We ran DFT-HSE06 on LaIrO5 in #2 and found that its effective mass of holes mh along the highest-mass direction is 16 mₑ, its hole density-of-states effective mass is 3.9 mₑ and its Nv at 300 K is 1.9e+20 cm^-3.
When HgInAsSe in #160 is calculated with HSE06 + spin-orbit coupling, the effective mass of holes mh along the highest-mass direction is 0.87 mₑ, the hole density-of-states effective mass is 0.32 mₑ and the Nv at 300 K is 4.5e+18 cm^-3.